{"compound": "tetragonal Zr₃Ru₂Pt", "space_group": "P4/mmm", "system": "biaxially strained by +2% in the (001) plane", "method": "DFT (PBEsol)", "cell volume per atom [Å3/atom]": 17.5}
{"compound": "orthorhombic Sn₂PbCdS₄", "space_group": "Cmmm", "method": "vdW-DF-cx", "cell volume per atom [Å3/atom]": 23.7}